DFT results

1. CsTbCdTe3 in Cmcm: HSE06+D3 (remark: 4f levels left out) calculated minimum direct energy gap 2.15 eV, bandgap calculated with spin–orbit coupling (SOC) 1.78 eV
2. SmInS3 in No. 26: r2SCAN+rVV10 atomic volume 23.0 A^3/atom